rhombohedral ordered Ge0.5Si0.5O2 (R3) by r2SCAN meta-GGA -> formation energy -2.36 eV per atom
GdNiZnGa3 (Cmcm) by r2SCAN+rVV10 -> formation energy -0.55 eV per atom
tetragonal Ag2 O4 Sr1 (I4_1/a) by GGA-PBEsol -> formation energy -1.05 eV per atom
PaN2 (C2/m) by r2SCAN meta-GGA -> formation energy -1.49 eV per atom